Calculated properties

r2SCAN meta-GGA run on La4InGe (lanthanum indium germanide) (P21/m), potassium at the lanthanum position (KLa) (next to 2 Ge and 1 In), 1 in every 16 substituted finished: substitutional energy = 1.4 eV
r2SCAN+D3(BJ) run on MgSb4Te7 (P-3m1), neutral magnesium-site vacancy (VMg), supercell of 48 atoms finished: mean outward NN displacement Δr around the defect = 0.028 Å, largest displacement of a host atom = 0.347 Å
DFT (PBEsol) run on Ta5B2Si (Fmmm), In substituting for Si, 1 in 4 finished: density of states within about 0.4 eV of the Fermi energy = 0.377 states/eV per atom
HSE06 hybrid DFT run on UAsS (I4/mmm), neutral sulfur-site vacancy (VS), 30-atom cell, chemical potentials of the pure elements (remark: doubtful: it includes the strain energy of another functional's geometry) finished: E_f = 3.6 eV